First-principles data

Formula; Space group; System; Method; Remark; Result
Hf3TaNb2C6; C2/m, monoclinic; (010) surface, 14.4-Å-thick slab; rev-vdW-DF2; doubtful: it includes the strain energy of another functional's geometry; surface energy σ 3.68 J/m²
Zr5Sb3Se; P63/mcm, hexagonal; P-for-Sb substitution, substituted fraction x = 1/12; hybrid DFT (HSE06); -; DOS within ~0.4 eV of EF 0.465 states/eV per atom
CoPt4Ni4; I4/mmm, tetragonal; -; DFT-PBEsol; -; total magnetic moment per atom 0.67 Bohr magnetons per atom
ZrPtSe4; C2/m, monoclinic; -; HSE06+D3(BJ); -; "computed maximum bandgap in the neighbourhood of the Fermi energy 0.985 eV; computed energy of the lowest unoccupied state relative to the highest occupied state 0.985 eV"
NbAg3; Fm-3m; -; DFT (LDA); -; computed band gap 0.00 eV
Na2AuCoO4; Amm2; (010) surface, 5.4 Å film; PBEsol+U; not the ground state; total magnetic moment per atom 0.25 Bohr magnetons per atom
Mg3Zn2SSe4; C2, monoclinic; -; DFT (r2SCAN); -; "vt (polycrystal) 2.415 km s⁻¹; ΘD (elastic) 279.3 K"
GeSiC; I-4m2, tetragonal; (100) surface, 5.0-Å-thick slab; DFT (r2SCAN); -; surface energy σ 1.62 J/m²